{"compound": "diamond-cubic Ge", "space_group": "Fd-3m", "system": "substitutional As, q = +1", "method": "r²SCAN", "As–Ge distance to the 4 nearest Ge neighbors [angstrom]": 2.51, "stretching force constant between arsenic and each of its 4 nearest germanium atoms [eV/Å²]": 5.2}